| Crystal | Space group | Theory | Electronic DOS in a window of about ±0.2 eV centered on the Fermi energy [states/eV per atom] |
|---|---|---|---|
| Rh$_2$Pt$_3$ | I4/mmm, tetragonal | BEEF-vdW | 1.846 |